First-principles data

| compound | space group | case | functional | remark | result |
|---|---|---|---|---|---|
| Ge1 Hf3 O8 | I$\bar{4}$2m | Al$_\text{Hf}$, site 4d at 0 0.5 0.25 | r²SCAN with HSE06 band edges | - | ε(0/1-) − E$_{v}$ 0.90 eV; E$_{c}$ − ε(0/1-) 5.48 eV |
| anti-CdI2-type Ti2O | P-3m1 | (10-10) surface, ending in O over Ti | r2SCAN | - | work function φ 4.57 eV |
| RbLiHfS3 | Cmcm | Li on Rb's site | r²SCAN with HSE06 band edges | - | N$_{unpaired}$ (q = +1) 1; N$_{unpaired}$ (q = 0) 0.00 |
| DyTaO$_{4}$ (dysprosium orthotantalate) | P2/c | (001) slab, O-terminated, with O and DyTa beneath, from the bulk band edges | HSE06 | 4f levels left out | EA 2.99 eV |
| B1 Sc3 Sn1 (110) surface | Pm$\bar{3}$m | terminated by a half-occupied layer of Sc, with ScSnB beneath | r2SCAN | - | work function φ 2.47 eV |
| Bi2NiF8 | C2/m | - | r²SCAN+U+rVV10 | - | Ni-projected spin moment magnitude from a calculation with spin-orbit coupling 1.75 μ_B |
| SrTiO3 | Imma | F on O's site, site 8g at 0.25 0.51 0.25, in the growth that favours it most | r²SCAN with HSE06 band edges | By its imaginary polar vibration the perfect crystal would distort at 0 K, and these numbers are for the undistorted form | formation energy for E$_{F}$ in the middle of the band gap -1.55 eV |
| Al18 Mg3 Mn2 (111) surface | Fd$\bar{3}$m | Mg-terminated, with 3 Al beneath and, on the other side, terminated by 3 Al, with 3 Al and 6 Al beneath | r2SCAN | - | average surface energy 0.94 J/m²; half the trace of the mean surface stress tensor (tensile positive) 2.2 N/m |
| Ge1 S3 Si1 | P2$_{1}$/c | Si$_\text{i}$ | r²SCAN+rVV10 with HSE06 band edges | - | zero-phonon transition energy for electron capture by the q = +2 defect 1.50 eV; d$_{FC}$ (electron capture, initial charge state +2) 0.71 eV; mean energy of the phonons coupled to electron capture by a center of charge +2 14 meV; lower-bound Huang-Rhys factor for capture of an electron by the defect with charge +2 51.2; classical barrier for nonradiative electron capture in the +2 charge state 0.22 eV; peak emission energy E$_{em}$ for electron capture at charge +2 (if radiative) 0.78 eV |
| GeS$_{2}$ (germanium(IV) sulfide) | I$\bar{4}$2d | Ge$_\text{i}$ | r²SCAN with HSE06 band edges | - | ε(2+/0) − E$_{v}$ 1.82 eV; E$_{c}$ − ε(2+/0) 1.88 eV; ε(0/2-) − E$_{v}$ 2.67 eV; E$_{c}$ − ε(0/2-) 1.03 eV |
| zircon-type ZrSiO$_{4}$ | - | V$_\text{Si}$ | HSE06 | the host may rearrange around v_Si(-1); v_Si can rearrange into a lower defect | metastable ε(1-/2-) − E$_{v}$ 3.27 eV; metastable E$_{c}$ − ε(1-/2-) 3.19 eV |
| Bi4 In2 S9 (01$\bar{1}$2) surface | P$\bar{3}$c1 | S-terminated, with 2 S beneath, from the bulk band edges | HSE06 | - | ionization potential (IP) 5.54 eV |
| Cu2InAlSe3S | P1 | (01-1) surface, ending in Se over Al, from the bulk band edges | HSE06 | - | ionization potential (IP) 5.80 eV |
| Cl8 Cu2 Hf1 Na1 | P$\bar{1}$ | - | r²SCAN+rVV10 | - | E$_{coh}$ with spin-orbit coupling 3.72 eV atom⁻¹ |
| B6 Hf1 O18 Sr7 | R$\bar{3}$ | Al$_\text{Hf}$ | r²SCAN with HSE06 band edges | further charges may be stable | zero-phonon transition energy for electron capture by the q = 0 defect 4.44 eV; d$_{FC}$ (electron capture, initial charge state 0) 1.37 eV; mean energy of the phonons coupled to electron capture by a center of charge 0 79 meV; lower-bound Huang-Rhys factor for capture of an electron by the defect with charge 0 17.3; classical barrier for nonradiative electron capture in the 0 charge state 1.73 eV; peak emission energy E$_{em}$ for electron capture at charge 0 (if radiative) 3.07 eV |
| F5 Sr1 Y1 | C2/c | Li$_\text{Sr}$ | r²SCAN with HSE06 band edges | further charges may be stable | ε(0/1-) − E$_{v}$ 2.49 eV; E$_{c}$ − ε(0/1-) 7.00 eV |